Calculated properties

triclinic Mg₂Hg₄Te₃Se₃ [P1]; LAK (remark: doubtful: it includes the strain energy of another functional's geometry); formation energy: -0.38 eV atom⁻¹
tetragonal CaSiO₂S [P4mm]; MACE-MPA-0 (machine-learned potential); formation energy: -2.27 eV atom⁻¹
half-Heusler TiPtGe [F-43m], -3% biaxial strain in the (110) plane; PBEsol+DMFT; largest lasting magnetic moment of any d shell in the paramagnetic regime: 0.015 μB; maximum equal-time d-shell moment: 1.573 μB
monoclinic indium gallium aluminum nitride InGaAl₄N₆ [Cm]; PBEsol; electron band mass: 0.25 m_e
hexagonal Ni-Au-Sn compound Ni₃AuSn₂ [P6/mmm]; HISS; calculated bandgap energy: 0.00 eV
triclinic Ba₄As₅P₇ [P1]; r²SCAN (remark: doubtful); hole effective mass (harmonic mean over directions): 1.540 m_e
monoclinic AgAuAs₂O₄ [Pm]; PBEsol; electron band mass: 0.57 m_e
rhombohedral Co-Ni-Al compound Co₂NiAl₂ [R3m]; PBEsol; DOS within ~0.2 eV of EF: 0.928 states/eV per atom; near-EF spin polarization: -54.07 %; Hill shear modulus: 78.53 GPa; VRH Young's modulus: 206.1 GPa; C11: 338.8 GPa; C12: 128.2 GPa